Ge1 Hg2 Se2 Si1 (space group No. 7)
functional: HSE06 hybrid DFT
remark: doubtful: it includes the strain energy of another functional's geometry
mixing energy relative to HgGeSe and HgSiSe in the Pmn21 structure: 0.015 meV per atom